Task: estimate the r2SCAN result for a Sr3Al2Sn2(100) slab (Immm, orthorhombic) (8.9 Å thin film).
Answer: average distance from each atom to its closest neighbor 2.983 Å, film thickness measured between the outermost atomic centers 7.018 Å and shortest interatomic distance 2.515 Å

Task: estimate the PBEsol result for a neutral Cu_i center in CaMg2Cu2 (I4/mmm, tetragonal) (25 atoms per supercell, pure elements as reference).
Answer: formation energy 1.02 eV

Q: What does r2SCAN give for a neutral Vac_V center in NbV2Ga2 (C2/m, monoclinic) (simulation box of 30 atoms)?
A: The electronic density of states near the Fermi level (within about 0.4 eV) is 0.650 states/eV per atom.

Task: estimate the r2SCAN result for an In_Ga center in VCrFeGa (F-43m, cubic) (1/8 substitution) (remark: doubtful).
Answer: cell parameter a 5.883 Å, doped-site bond distance d_avg, averaged over the 8 nearest neighbours 2.640 Å and ΔV/V (per-atom volumes) 2.566 %

Q: What does TASK give for In replacing Tb in TbBa2SbO6 (Fm-3m, No. 225) (1 in 4)?
A: The net spin magnetization integrated over the cell is 18 μB and the maximum local spin moment is 5.825 μB.

Q: What does TPSS give for a neutral V_O center (site 4 of 4) in TiSi3O8 (Pmmm, orthorhombic) (36 atoms per supercell, pure elements as reference) (remark: doubtful: it includes the strain energy of another functional's geometry)?
A: The formation energy is 4.98 eV.

Task: estimate the LAK result for BeCdSn2As4 (C2).
Answer: computed bandgap energy 0.77 eV

Task: estimate the PBEsol result for N substituting for B in hP16-WB3 (P63/mmc) (1 in 36).
Answer: electronic density of states near the Fermi level (within about 0.4 eV) 0.170 states/eV per atom